DFT results

Compound	Case	Functional	Remark	Classical hole capture barrier at charge -2 from the configuration coordinate diagram [eV]	Marcus barrier for valence-band hole capture by the -2 charge state [eV]
monoclinic hafnium dioxide	Sr replacing Hf (Sr_Hf), total magnetization (μB): 1 for q = -1, 0 for q = -2	r²SCAN	one charge is never the lowest (negative U); the host also self-traps holes; from an extrapolated curve; such barriers missed their lab check, and real ones can be far lower	0.07	0.11